Crystal  Space group  Case  Functional  Workfunction [eV]
(110)-oriented ScZr₅Zn₄ surface  P4/mmm  6.9 Å film  hybrid DFT (HSE06)  3.76
MgLaNi2Ga2  P-3m1  (11-20) surface, 8.4 Å film  vdW-DF-C09  3.59
(100)-oriented MgIrGe surface  P4/nmm  10.2 Å film  BLYP  3.66
LaRhGa3  I4mm  (100) surface, 4.3 Å film  DFT (r2SCAN)  3.96
(100)-oriented Nb₅Mo₄ surface  I4/mmm  14.4 Å film  DFT (r2SCAN)  3.86
(100)-oriented Y₂Ni₂Cu₃ surface  C2/m  4.4 Å film  DFT (PBEsol)  3.11
(100)-oriented MnVSb₂O₈ surface  Cmmm  9.7 Å film  SOGGA  5.54
(100)-oriented cobalt phosphosulfide surface  Pmn2₁  13.4 Å film  SCAN+rVV10  5.11
(001)-oriented Y₄CoPd surface  C2/c  5.1 Å film  hybrid DFT (HSE06)  2.79
(100)-oriented Pd₆CuZn₂ surface  Fmmm  4.0 Å film  hybrid DFT (HSE06)  4.89
(112̄0)-oriented TiNbCAs surface  P3̄m1  4.9 Å film  r2SCAN+D3(BJ)-ATM  4.14
(112̄0)-oriented YbAgBi surface  P6₃mc  9.6 Å film  DFT (PBEsol)  3.55